{"compound": "ScAuGa", "space_group": "P-6m2", "method": "DFT-r2SCAN", "main component Vzz of the EFG tensor at Au [×10²¹ V/m²]": 34.6, "asymmetry parameter η of the Au EFG tensor": 0.00, "absolute value of eQV_zz/h at the gold nucleus [MHz]": 457, "position of the highest-frequency peak in the gold NQR spectrum [MHz]": 229}
{"compound": "BaCaHgCl6", "space_group": "#163", "method": "r2SCAN+rVV10", "main component Vzz of the EFG tensor at Hg [×10²¹ V/m²]": -0.45, "asymmetry parameter η of the Hg EFG tensor": 0.00, "absolute value of eQV_zz/h at the mercury nucleus [MHz]": 4.20, "position of the highest-frequency peak in the mercury NQR spectrum [MHz]": 2.10}
{"compound": "ordered Rb0.5K0.5Au2As", "space_group": "#82", "method": "r2SCAN+rVV10", "main component Vzz of the EFG tensor at Au [×10²¹ V/m²]": -41.1, "asymmetry parameter η of the Au EFG tensor": 0.81, "absolute value of eQV_zz/h at the gold nucleus [MHz]": 544, "position of the highest-frequency peak in the gold NQR spectrum [MHz]": 300}
{"compound": "Cs5PtAu2", "space_group": "#55", "method": "DFT-r2SCAN", "main component Vzz of the EFG tensor at Pt [×10²¹ V/m²]": 2.87, "asymmetry parameter η of the Pt EFG tensor": 0.68, "main component Vzz of the EFG tensor at Au [×10²¹ V/m²]": 1.96, "asymmetry parameter η of the Au EFG tensor": 0.53, "absolute value of eQV_zz/h at the gold nucleus [MHz]": 25.9, "position of the highest-frequency peak in the gold NQR spectrum [MHz]": 13.5}